Computed values

gaseous OsOCl4, name: tetrachlorooxoosmium
functional: G0W0@ωB97X-D3(BJ)//ωB97X-D3(BJ)
remark: not checked against measurements
binding energy of occupied level 13 (counted from the highest, with levels of like energy grouped): 26.1 eV
binding energy of occupied level 14 (counted from the highest, with levels of like energy grouped): 31.6 eV

gaseous Cr(CO)4, name: tetracarbonylchromium
functional: G0W0@ωB97X-D3(BJ)//ωB97X-D3(BJ)
remark: not checked against measurements
binding energy of occupied level 13 (counted from the highest, with levels of like energy grouped): 34.7 eV